First-principles data

## La₂RhSe [R3̄m]
PET-OMat-S (machine-learned potential) results
shear modulus (Hill average): 25.85 GPa
Young's modulus (Hill average): 68.03 GPa
elastic constant C11: 93.35 GPa
elastic constant C12: 36.55 GPa
elastic constant C13: 47.86 GPa
elastic constant C33: 106.5 GPa

## ZrTi₅BSb₂ [Amm2]
PET-OMat-S (machine-learned potential) results
shear modulus (Hill average): 70.97 GPa
Young's modulus (Hill average): 177.5 GPa
highest zone-centre vibration of the computed cell: 508.7 cm⁻¹
energy of mixing from Ti6BSb2 and Zr6BSb2 in the P-62m structure: -10.88 meV/atom
Poisson's ratio (Hill average): 0.251
longitudinal speed of sound in a polycrystal: 5.885 km/s

## LaZrAs [P4/nmm]
PET-MAD-S 1.6 (machine-learned potential) results
shear modulus (Hill average): 30.52 GPa
Young's modulus (Hill average): 78.75 GPa
elastic constant C11: 103.7 GPa
elastic constant C12: 73.89 GPa
elastic constant C13: 35.18 GPa
elastic constant C33: 84.12 GPa

## Tl₄SSe [C2/m]
PET-OMat-S (machine-learned potential) results
shear modulus (Hill average): 5.06 GPa
Young's modulus (Hill average): 13.00 GPa
Poisson's ratio (Hill average): 0.285
longitudinal speed of sound in a polycrystal: 1.508 km/s
transverse speed of sound in a polycrystal: 0.827 km/s
elastic Debye temperature: 84.11 K

## Sn₂PtS₆ [C2/m]
SevenNet-l3i5+D3(BJ) (machine-learned potential) results
shear modulus (Hill average): 23.22 GPa
Young's modulus (Hill average): 58.42 GPa
Poisson's ratio (Hill average): 0.258

## MgCd₂ZnO₄ [Cm]
DFT-PBEsol results
shear modulus (Hill average): 25.90 GPa
Young's modulus (Hill average): 72.27 GPa
Poisson's ratio (Hill average): 0.395

## La4Sc4Ge4CN [Cmmm]
PET-OMAD-S (machine-learned potential) results
shear modulus (Hill average): 40.44 GPa
Young's modulus (Hill average): 101.3 GPa
highest zone-centre vibration of the computed cell: 535.8 cm⁻¹
energy of mixing from La2Sc2Ge2N and La2Sc2Ge2C in the I4/mmm structure: -3.331 meV/atom
Poisson's ratio (Hill average): 0.253
longitudinal speed of sound in a polycrystal: 4.644 km/s

## NiPdGe [P6̄2m]
MACE-MPA-0 (machine-learned potential) results
shear modulus (Hill average): 28.40 GPa
Young's modulus (Hill average): 80.04 GPa
elastic constant C11: 212.2 GPa
elastic constant C12: 178.7 GPa
elastic constant C13: 134.8 GPa
elastic constant C33: 132.6 GPa

## HgZn₂Se₃ [Cc]
Stillinger-Weber (force field) results
shear modulus (Hill average): 24.45 GPa
Young's modulus (Hill average): 64.73 GPa
Poisson's ratio (Hill average): 0.324
longitudinal speed of sound in a polycrystal: 3.818 km/s
transverse speed of sound in a polycrystal: 1.949 km/s
elastic Debye temperature: 224.0 K

## Li₂YO₆I [R3̄]
SevenNet-l3i5 (machine-learned potential) results
shear modulus (Hill average): 60.53 GPa
Young's modulus (Hill average): 153.4 GPa
elastic constant C11: 195.2 GPa
elastic constant C12: 58.00 GPa
elastic constant C13: 75.45 GPa
elastic constant C33: 178.2 GPa

## Cu₂In₂SeS₃ [C2]
DFT-PBEsol results
shear modulus (Hill average): 25.67 GPa
Young's modulus (Hill average): 68.88 GPa
highest zone-centre vibration of the computed cell: 311.0 cm⁻¹
energy of mixing from CuInSe2 and CuInS2 in the I-42d structure: 2.080 meV/atom
Poisson's ratio (Hill average): 0.342
longitudinal speed of sound in a polycrystal: 4.564 km/s

## Fr₂KCl₃ [P3̄m1]
SG4 results
shear modulus (Hill average): 6.38 GPa
Young's modulus (Hill average): 16.45 GPa
elastic constant C11: 20.03 GPa
elastic constant C12: 7.90 GPa
elastic constant C13: 10.52 GPa
elastic constant C33: 19.38 GPa

## AlIn₃Ge₄O₁₄ [R3̄m]
MACE-MPA-0 (machine-learned potential) results
shear modulus (Hill average): 59.38 GPa
Young's modulus (Hill average): 161.1 GPa
highest zone-centre vibration of the computed cell: 781.7 cm⁻¹
Poisson's ratio (Hill average): 0.356
longitudinal speed of sound in a polycrystal: 6.482 km/s
transverse speed of sound in a polycrystal: 3.061 km/s

## LaLuO3 [R-3]
DFT-PBEsol results
shear modulus (Hill average): 48.60 GPa
Young's modulus (Hill average): 129.7 GPa
elastic constant C11: 231.2 GPa
elastic constant C12: 125.9 GPa
elastic constant C13: 89.23 GPa
elastic constant C33: 150.2 GPa

## Cu₃Au₅ [Amm2]
PET-MAD-S 1.6 (machine-learned potential) results
shear modulus (Hill average): 23.86 GPa
Young's modulus (Hill average): 67.51 GPa
highest zone-centre vibration of the computed cell: 176.4 cm⁻¹
energy of mixing from Cu and Au in the P63/mmc structure: -9.153 meV/atom
Poisson's ratio (Hill average): 0.414
longitudinal speed of sound in a polycrystal: 3.231 km/s

## MnBe5Te6 [Cm]
MACE-MPA-0 (machine-learned potential) results
shear modulus (Hill average): 31.66 GPa
Young's modulus (Hill average): 80.65 GPa
highest zone-centre vibration of the computed cell: 501.8 cm⁻¹
energy of mixing from BeTe and MnTe in the F-43m structure: 34.18 meV/atom
Poisson's ratio (Hill average): 0.274
longitudinal speed of sound in a polycrystal: 4.547 km/s

## La₂MnRh₄B₄ [C2/m]
MACE-MPA-0 (machine-learned potential) results
shear modulus (Hill average): 66.37 GPa
Young's modulus (Hill average): 175.2 GPa
highest zone-centre vibration of the computed cell: 647.1 cm⁻¹
energy of mixing from La2Mn5B4 and La2Rh5B4 in the Fmmm structure: 33.2 meV/atom
Poisson's ratio (Hill average): 0.320
longitudinal speed of sound in a polycrystal: 5.513 km/s

## AlS [Fm-3m]
PET-OMat-S (machine-learned potential) results
shear modulus (Hill average): 18.46 GPa
Young's modulus (Hill average): 51.79 GPa
elastic constant C11: 146.6 GPa
elastic constant C12: 60.21 GPa
elastic constant C44: 9.57 GPa
Poisson's ratio (Hill average): 0.403

## GeSe [C2/m]
r²SCAN+rVV10 results
shear modulus (Hill average): 21.75 GPa
Young's modulus (Hill average): 53.26 GPa
Poisson's ratio (Hill average): 0.224

## Ir₃Co₄ [I4/mmm]
PET-OMat-S (machine-learned potential) results
shear modulus (Hill average): 139.1 GPa
Young's modulus (Hill average): 343.0 GPa
elastic constant C11: 423.2 GPa
elastic constant C12: 81.97 GPa
elastic constant C13: 155.7 GPa
elastic constant C33: 299.6 GPa

## PdSnSe4 [C2/m]
rVV10 results
shear modulus (Hill average): 18.06 GPa
Young's modulus (Hill average): 47.86 GPa
Poisson's ratio (Hill average): 0.325

## Mg2C3 [Pnnm]
AM05 results
shear modulus (Hill average): 45.42 GPa
Young's modulus (Hill average): 117.1 GPa
Poisson's ratio (Hill average): 0.289
longitudinal speed of sound in a polycrystal: 8.267 km/s
transverse speed of sound in a polycrystal: 4.501 km/s
elastic Debye temperature: 643.4 K

## Nb₄SnC₂S [P6̄m2]
PET-OMat-S (machine-learned potential) results
shear modulus (Hill average): 103.2 GPa
Young's modulus (Hill average): 256.1 GPa
elastic constant C11: 285.3 GPa
elastic constant C12: 80.70 GPa
elastic constant C13: 112.3 GPa
elastic constant C33: 306.5 GPa

## nickel metasilicate [C2/c]
rigid-ion Morse (force field) results
shear modulus (Hill average): 56.80 GPa
Young's modulus (Hill average): 142.7 GPa
Poisson's ratio (Hill average): 0.256
longitudinal speed of sound in a polycrystal: 6.508 km/s
transverse speed of sound in a polycrystal: 3.729 km/s
elastic Debye temperature: 555.3 K

## Cu₈In [Immm]
PET-MAD-S 1.6 (machine-learned potential) results
shear modulus (Hill average): 48.68 GPa
Young's modulus (Hill average): 128.9 GPa
highest zone-centre vibration of the computed cell: 219.5 cm⁻¹
Poisson's ratio (Hill average): 0.324
longitudinal speed of sound in a polycrystal: 4.516 km/s
transverse speed of sound in a polycrystal: 2.305 km/s

## LaZn2As2 [P-3m1]
SevenNet-0 (machine-learned potential) results
shear modulus (Hill average): 22.69 GPa
Young's modulus (Hill average): 61.18 GPa
elastic constant C11: 91.52 GPa
elastic constant C12: 45.41 GPa
elastic constant C13: 58.57 GPa
elastic constant C33: 101.8 GPa

## Ta₅Pt [Cmmm]
EAM (force field) results
shear modulus (Hill average): 61.50 GPa
Young's modulus (Hill average): 166.5 GPa
Poisson's ratio (Hill average): 0.354
longitudinal speed of sound in a polycrystal: 3.990 km/s
transverse speed of sound in a polycrystal: 1.899 km/s
elastic Debye temperature: 243.3 K

## Mg₃CrN₄ [Pmn2₁]
DFT-PBEsol results
shear modulus (Hill average): 53.47 GPa
Young's modulus (Hill average): 141.1 GPa
Poisson's ratio (Hill average): 0.319

## SrIrGaO₆ [P312]
SevenNet-0 (machine-learned potential) results
shear modulus (Hill average): 27.04 GPa
Young's modulus (Hill average): 73.30 GPa
elastic constant C11: 149.8 GPa
elastic constant C12: 92.84 GPa
elastic constant C13: 62.28 GPa
elastic constant C33: 83.83 GPa

## Pd₄Ni₅ [I4/mmm]
EAM (force field) results
shear modulus (Hill average): 48.61 GPa
Young's modulus (Hill average): 131.8 GPa
elastic constant C11: 236.8 GPa
elastic constant C12: 84.28 GPa
elastic constant C13: 133.4 GPa
elastic constant C33: 190.0 GPa

## LiCdHgGaTe₄ [I4̄]
DFT-PBEsol results
shear modulus (Hill average): 13.34 GPa
Young's modulus (Hill average): 35.52 GPa
highest zone-centre vibration of the computed cell: 316.9 cm⁻¹
energy of mixing from LiHg2GaTe4 and LiCd2GaTe4 in the I-42m structure: 0.671 meV/atom
Poisson's ratio (Hill average): 0.331
longitudinal speed of sound in a polycrystal: 2.997 km/s

## CsK₅S₆ [Amm2]
PET-OMAD-S (machine-learned potential) results
shear modulus (Hill average): 9.84 GPa
Young's modulus (Hill average): 25.07 GPa
highest zone-centre vibration of the computed cell: 473.9 cm⁻¹
energy of mixing from KS and CsS in the P-62m structure: 4.115 meV/atom
Poisson's ratio (Hill average): 0.275
longitudinal speed of sound in a polycrystal: 3.687 km/s